{"formula": "cubic MgRhPdSb", "sg": "F-43m", "xc": "r2SCAN meta-GGA", "absorption cross section per particle volume (C_abs/V) for a small sphere immersed in water, 400 to 700 nm [μm²/μm³]": 16, "absorption cross section per particle volume (C_abs/V) for a small sphere immersed in water, 700 to 1350 nm [μm²/μm³]": 12}
{"formula": "orthorhombic SmCoGa2", "sg": "Cmmm", "xc": "r2SCAN meta-GGA", "4p-projected electron count per Ga site in the occupied bands": 2.3, "centroid of the occupied Ga 4p PDOS (EF = 0) [eV]": -2.63}
{"formula": "Tl2VBr5Cl", "sg": "I4mm", "xc": "r2SCAN+U+rVV10", "barycentre of the filled part of the Br 4p band referenced to the valence band edge Ev [eV]": -1.74, "3p-projected electron count per Cl site in the occupied bands": 5.3, "barycentre of the filled part of the Cl 3p band referenced to the valence band edge Ev [eV]": -2.67}
{"formula": "Ba6Sb3As", "sg": "P21/c", "xc": "r2SCAN+rVV10", "effective mass of holes in the b direction [mₑ]": 2.7, "m* of holes at 4° from the a-axis [mₑ]": 3.5, "valence-band hole effective mass at an angle of 4° to the reciprocal axis c* [mₑ]": 5.3}
{"formula": "hexagonal PuMnGe", "sg": "P63/mmc", "xc": "r2SCAN meta-GGA", "Ge quadrupolar coupling constant CQ (absolute value) [MHz]": 27.9, "highest ν_NQR(Ge) [MHz]": 4.65}
{"formula": "orthorhombic Rb3Eu(BO3)2", "sg": "Pnnm", "xc": "r2SCAN shifted to the HSE06 gap", "calculated energy difference ΔE (absorption onset minus band gap) [eV]": 0.03, "absorption threshold for vertical transitions at α = 10 μm⁻¹ [eV]": 2.73, "direct optical absorption coefficient α at λ = 589 nm [per μm]": 0.00, "ideal solar conversion efficiency of a 0.5 micron thick PV cell without phonon-assisted absorption [%]": 10.8}
{"formula": "trigonal NiMn2O6", "sg": "P-31m", "xc": "r2SCAN+U", "average Bader volume per Ni atom [Å^3]": 8.3, "average Bader volume per Mn atom [Å^3]": 6.4, "average Bader volume per O atom [Å^3]": 10.7}
{"formula": "Cu3Ag", "sg": "C2/m", "xc": "r2SCAN meta-GGA", "average Bader volume per Cu atom [Å^3]": 12.2, "average Bader volume per Ag atom [Å^3]": 15.4}
{"formula": "trigonal Li6CaCeO6", "sg": "P-31c", "xc": "r2SCAN meta-GGA", "average Bader volume per Li atom [Å^3]": 3.1, "average Bader volume per Ca atom [Å^3]": 11.4, "average Bader volume per Ce atom [Å^3]": 15.8, "average Bader volume per O atom [Å^3]": 18.2}
{"formula": "monoclinic CsCO2N6", "sg": "P21/c", "xc": "r2SCAN meta-GGA", "rigidity modulus [GPa]": 4.4, "Young's modulus [GPa]": 11.9, "transverse contraction ratio": 0.35, "density ρ [g cm⁻³]": 2.75, "incompressibility K [GPa]": 12.2, "elastic anisotropy (universal index)": 4.3}
{"formula": "orthorhombic Mg2Ag2Al", "sg": "Immm", "xc": "r2SCAN meta-GGA", "real part of the dielectric constant at a wavelength of 633 nm": -4.4, "imaginary part of the dielectric constant at a wavelength of 633 nm": 16}
{"formula": "orthorhombic Ag2SnTeSe2", "sg": "Cmc21", "xc": "GW (G₀W₀@HSE06)", "quasiparticle renormalization factor Z at the VBM": 0.75, "quasiparticle residue at the bottom of the conduction band": 0.77}
{"formula": "monoclinic Ni4Cu2Si7", "sg": "C2/m", "xc": "r2SCAN meta-GGA", "interband ε2 at 3 eV": 17, "interband ε2 at 5 eV": 9.6}
{"formula": "TlAgSrF6", "sg": "P42nm", "xc": "r2SCAN meta-GGA", "mean net atomic charge of Tl from Bader analysis [e]": 1.93, "mean net atomic charge of Ag from Bader analysis [e]": 0.82, "mean net atomic charge of Sr from Bader analysis [e]": 1.74, "mean net atomic charge of F from Bader analysis [e]": -0.75}
{"formula": "Ca2ZnAsP", "sg": "Cmc21", "xc": "r2SCAN meta-GGA", "3d-projected electron count per Zn site in the occupied bands": 10, "barycentre of the filled part of the Zn 3d band referenced to the valence band edge Ev [eV]": -7.12, "4s-projected electron count per As site in the occupied bands": 1.8, "barycentre of the filled part of the As 4s band referenced to the valence band edge Ev [eV]": -10.39, "4p-projected electron count per As site in the occupied bands": 4.9, "barycentre of the filled part of the As 4p band referenced to the valence band edge Ev [eV]": -1.96}
{"formula": "hexagonal Y2Co2Te", "sg": "P63/mmc", "xc": "r2SCAN meta-GGA", "enthalpy of formation [eV/atom]": -0.7}